{"compound": "MoReS2Se2", "system": "sheet", "method": "PBEsol", "E_f [eV per atom]": -0.53}
{"compound": "SnSSe", "space_group": "C2/m", "method": "PBE+D3(BJ)", "remark": "doubtful", "static dielectric constant": 18.4}